Computed values

compound  symmetry  case  functional  remark  highest zone-center phonon frequency [cm-1]
monoclinic AgAuBa2O4  #12  [100]–[001] shear strain: +3.38%  r2SCAN  without LO-TO splitting  550
orthorhombic Al6AsP5  #21  pressurized to 1 GPa  r2SCAN  without LO-TO splitting  459